compound; symmetry; system; functional; remark; highest phonon wavenumber at q = 0 (without LO–TO splitting) [cm^-1]
ScZrCoZn; P4mm; +4.5% shear strain between [001] and [100]; r²SCAN; without LO-TO splitting; 248
Ba3SSe2; Immm; -; GGA-PBEsol; without LO-TO splitting; 177
ScSbCo2O6; R3; -; PET-OMat-S (machine-learned potential); "not the ground state; without LO-TO splitting"; 663
LiNa2CuO2; I4/mmm; -; PET-MAD-S 1.6+D3(BJ) (machine-learned potential); without LO-TO splitting; 828
NbW2C2N; Amm2; -; GGA-PBEsol; without LO-TO splitting; 662
SrCu; R-3m; -2% uniaxial strain along [0001]; HSE; without LO-TO splitting; 159
LiMgPtAs; F-43m; on the lattice of LiMgPtSb; PET-MAD-S 1.6 (machine-learned potential); without LO-TO splitting; 297
Ti2MoAlC2; P3m1; -; MACE-MPA-0 (machine-learned potential); without LO-TO splitting; 646
Ge7C; Pmm2; -; GGA-PBEsol; without LO-TO splitting; 585
SrBi2HfO6; R3; at 6 GPa; r²SCAN; without LO-TO splitting; 656
LaPdSi; I41md; +2.25% uniaxial strain along [110]; r²SCAN; without LO-TO splitting; 303
Sr2PdCu; R3m; -3% biaxial strain in the (11-20) plane, other dimensions held; r²SCAN; without LO-TO splitting; 212